First-principles data

* Li2HfN2 in P-3m1: r²SCAN largest principal effective mass of holes 3.24 mₑ, VB1–VB2 splitting at the VBM 0.00 eV, smallest vertical gap to the next band up among states near the conduction band edge 2.62 eV, closest approach in energy of the top valence band to the next lower band around the VBM 0.00 eV, energy separation between the CBM and the opposite-spin conduction band edge 0.00 eV, depth of the highest opposite-spin valence state below the valence band maximum 0.00 eV
* 2H-cadmium diiodide: r²SCAN largest principal effective mass of holes 2.03 mₑ, VB1–VB2 splitting at the VBM 0.23 eV, smallest vertical gap to the next band up among states near the conduction band edge 2.58 eV, closest approach in energy of the top valence band to the next lower band around the VBM 0.00 eV, mean in-plane m_e* (r²SCAN) 0.44 mₑ
* Fe2Se3 (diiron triselenide) in Cc: r²SCAN largest principal effective mass of holes 2.533 mₑ, VB1–VB2 splitting at the VBM 0.35 eV
* cubic disilver oxide in Pn-3m: r²SCAN largest principal effective mass of holes 1.13 mₑ, VB1–VB2 splitting at the VBM 0.00 eV, smallest vertical gap to the next band up among states near the conduction band edge 2.23 eV, closest approach in energy of the top valence band to the next lower band around the VBM 0.00 eV, energy separation between the CBM and the opposite-spin conduction band edge 0.00 eV, depth of the highest opposite-spin valence state below the valence band maximum 0.00 eV
* Mg3CdO4 in Cmmm: a calculation of effective masses (r2SCAN on HSE06's structure, without spin-orbit coupling) (remark: or more) largest principal effective mass of holes 50 mₑ
* Ni2Cr2S5 in C2/m: r²SCAN largest principal effective mass of holes 2.05 mₑ, VB1–VB2 splitting at the VBM 0.28 eV, smallest vertical gap to the next band up among states near the conduction band edge 0.06 eV, closest approach in energy of the top valence band to the next lower band around the VBM 0.20 eV
* KNa2Sb in Fm-3m: r²SCAN largest principal effective mass of holes 0.928 mₑ, VB1–VB2 splitting at the VBM 0.00 eV, maximum electron or hole effective mass over all directions 0.93 mₑ
* PdPtCl6 in P-1: r2SCAN+rVV10 (remark: or more) largest principal effective mass of holes 50 mₑ, maximum electron or hole effective mass over all directions 50 mₑ
* YOI (yttrium oxide iodide) in P4/nmm: r²SCAN largest principal effective mass of holes 2.63 mₑ, VB1–VB2 splitting at the VBM 0.34 eV, smallest vertical gap to the next band up among states near the conduction band edge 0.00 eV, closest approach in energy of the top valence band to the next lower band around the VBM 0.00 eV, larger of mean m_e* and mean m_h* at the r²SCAN level 1.70 mₑ, average effective mass m* of the heavier carrier relative to that of the lighter carrier, calculated with r²SCAN 2.41
* InGeTe3 in R-3: r2SCAN+rVV10 largest principal effective mass of holes 1.01 mₑ, VB1–VB2 splitting at the VBM 0.43 eV, smallest vertical gap to the next band up among states near the conduction band edge 0.38 eV, closest approach in energy of the top valence band to the next lower band around the VBM 0.00 eV, maximum electron or hole effective mass over all directions 1.01 mₑ
* RhAsTe in P213: r2SCAN+rVV10 largest principal effective mass of holes 0.31 mₑ, VB1–VB2 splitting at the VBM 0.64 eV, smallest vertical gap to the next band up among states near the conduction band edge 0.00 eV, closest approach in energy of the top valence band to the next lower band around the VBM 0.37 eV, energy separation between the CBM and the opposite-spin conduction band edge 0.00 eV, depth of the highest opposite-spin valence state below the valence band maximum 0.00 eV
* Mg2MnSbN in P4/mmm: r²SCAN largest principal effective mass of holes 0.71 mₑ, VB1–VB2 splitting at the VBM 0.52 eV, smallest vertical gap to the next band up among states near the conduction band edge 0.36 eV, closest approach in energy of the top valence band to the next lower band around the VBM 0.44 eV
* half-Heusler ZrRhBi: r²SCAN largest principal effective mass of holes 0.53 mₑ, VB1–VB2 splitting at the VBM 0.00 eV, smallest vertical gap to the next band up among states near the conduction band edge 0.36 eV, closest approach in energy of the top valence band to the next lower band around the VBM 0.00 eV, r2SCAN limited electron DOS effective mass 3.69 mₑ
* LaBiOS2 in P4/nmm: r2SCAN+rVV10 largest principal effective mass of holes 8.54 mₑ, VB1–VB2 splitting at the VBM 0.14 eV, smallest vertical gap to the next band up among states near the conduction band edge 0.00 eV, closest approach in energy of the top valence band to the next lower band around the VBM 0.00 eV, heavier-carrier mean m* 0.24 mₑ
* GeP2Br2 in P21: r2SCAN+rVV10 (remark: or more) largest principal effective mass of holes 50 mₑ
* TlSeH in P21/m: r²SCAN largest principal effective mass of holes 3.17 mₑ, VB1–VB2 splitting at the VBM 0.64 eV, smallest vertical gap to the next band up among states near the conduction band edge 0.42 eV, closest approach in energy of the top valence band to the next lower band around the VBM 0.55 eV, energy separation between the CBM and the opposite-spin conduction band edge 0.00 eV, depth of the highest opposite-spin valence state below the valence band maximum 0.00 eV
* HgZnGeSe4 in I-4: r2SCAN+rVV10 largest principal effective mass of holes 0.63 mₑ, VB1–VB2 splitting at the VBM 0.00 eV, smallest vertical gap to the next band up among states near the conduction band edge 1.96 eV, closest approach in energy of the top valence band to the next lower band around the VBM 0.00 eV, maximum electron or hole effective mass over all directions 0.63 mₑ
* LaMgAsI2 in P3m1: r2SCAN+rVV10 largest principal effective mass of holes 2.46 mₑ, VB1–VB2 splitting at the VBM 0.23 eV, smallest vertical gap to the next band up among states near the conduction band edge 0.99 eV, closest approach in energy of the top valence band to the next lower band around the VBM 0.10 eV, energy separation between the CBM and the opposite-spin conduction band edge 0.00 eV, depth of the highest opposite-spin valence state below the valence band maximum 0.00 eV
* KLiZnS2 in I-4m2: r²SCAN largest principal effective mass of holes 2.26 mₑ, VB1–VB2 splitting at the VBM 0.39 eV, minimum vertical separation between the two lowest conduction bands near the CBM 1.13 eV, closest approach in energy of the top valence band to the next lower band around the VBM 0.00 eV, energy separation between the CBM and the opposite-spin conduction band edge 0.00 eV, depth of the highest opposite-spin valence state below the valence band maximum 0.00 eV
* thallium indium sulfide-III: r²SCAN largest principal effective mass of holes 2.19 mₑ, VB1–VB2 splitting at the VBM 1.00 eV, smallest vertical gap to the next band up among states near the conduction band edge 1.00 eV, closest approach in energy of the top valence band to the next lower band around the VBM 0.77 eV
* Hg2GeSe4 in Pc: r2SCAN+rVV10 largest principal effective mass of holes 1.54 mₑ, VB1–VB2 splitting at the VBM 0.16 eV, smallest vertical gap to the next band up among states near the conduction band edge 0.70 eV, closest approach in energy of the top valence band to the next lower band around the VBM 0.07 eV, heavier-carrier mean m* 0.57 mₑ
* PbCdI4 in C2/m: r2SCAN+rVV10 largest principal effective mass of holes 1.40 mₑ, VB1–VB2 splitting at the VBM 0.65 eV, smallest vertical gap to the next band up among states near the conduction band edge 0.62 eV, closest approach in energy of the top valence band to the next lower band around the VBM 0.51 eV, conduction-band effective mass in the lightest intralayer direction 0.33 mₑ, intralayer anisotropy factor of m_e* (largest/smallest) 1.5
* TlBiS2 (thallium bismuth disulfide) in Fd-3m: r2SCAN+rVV10 largest principal effective mass of holes 0.19 mₑ, VB1–VB2 splitting at the VBM 0.00 eV, smallest vertical gap to the next band up among states near the conduction band edge 0.00 eV, closest approach in energy of the top valence band to the next lower band around the VBM 0.00 eV, heavier-carrier mean m* 0.19 mₑ
* AlGeTe in R-3m: r²SCAN largest principal effective mass of holes 0.93 mₑ, VB1–VB2 splitting at the VBM 0.52 eV, smallest vertical gap to the next band up among states near the conduction band edge 1.19 eV, closest approach in energy of the top valence band to the next lower band around the VBM 0.42 eV, mean intralayer effective mass of holes with the r²SCAN functional 0.93 mₑ
* SrGeN2 in I-42d: r²SCAN largest principal effective mass of holes 2.93 mₑ, VB1–VB2 splitting at the VBM 0.43 eV, smallest vertical gap to the next band up among states near the conduction band edge 0.79 eV, closest approach in energy of the top valence band to the next lower band around the VBM 0.34 eV
* PbGe3Te4 in R3m: r²SCAN largest principal effective mass of holes 0.41 mₑ, density of states effective mass of holes m_dh 1.48 mₑ, VB1–VB2 splitting at the VBM 1.06 eV, closest approach in energy of the top valence band to the next lower band around the VBM 0.32 eV, complexity factor N_v*K* for holes 10.4
* Ga5Sn2As7I2 in Imm2: r2SCAN+rVV10 largest principal effective mass of holes 5.35 mₑ, VB1–VB2 splitting at the VBM 0.08 eV, smallest vertical gap to the next band up among states near the conduction band edge 0.41 eV, closest approach in energy of the top valence band to the next lower band around the VBM 0.01 eV, electron effective mass averaged in the layer plane 0.12 mₑ
* TlI (thallium monoiodide) in Cmcm: r2SCAN+rVV10 largest principal effective mass of holes 1.97 mₑ, VB1–VB2 splitting at the VBM 0.31 eV, smallest vertical gap to the next band up among states near the conduction band edge 0.31 eV, closest approach in energy of the top valence band to the next lower band around the VBM 0.00 eV
* PbSb2S4 in R-3m: r²SCAN largest principal effective mass of holes 0.69 mₑ, VB1–VB2 splitting at the VBM 1.10 eV, smallest vertical gap to the next band up among states near the conduction band edge 0.71 eV, closest approach in energy of the top valence band to the next lower band around the VBM 0.67 eV, maximum electron or hole effective mass over all directions (r2SCAN) 5.08 mₑ
* Bi2SiO5 (bismuth metasilicate) in Cmcm: r²SCAN largest principal effective mass of holes 4.86 mₑ, VB1–VB2 splitting at the VBM 0.65 eV, smallest vertical gap to the next band up among states near the conduction band edge 0.93 eV, closest approach in energy of the top valence band to the next lower band around the VBM 0.38 eV
* Ga2GeO5 in P-1: r²SCAN largest principal effective mass of holes 6.52 mₑ, VB1–VB2 splitting at the VBM 0.22 eV, smallest vertical gap to the next band up among states near the conduction band edge 2.58 eV, closest approach in energy of the top valence band to the next lower band around the VBM 0.02 eV, energy separation between the CBM and the opposite-spin conduction band edge 0.00 eV, depth of the highest opposite-spin valence state below the valence band maximum 0.00 eV
* Li3GeSb3Te7 in R3: r2SCAN+rVV10 largest principal effective mass of holes 0.48 mₑ, VB1–VB2 splitting at the VBM 0.74 eV, smallest vertical gap to the next band up among states near the conduction band edge 0.11 eV, closest approach in energy of the top valence band to the next lower band around the VBM 0.23 eV, electron Fermi surface complexity factor 24.3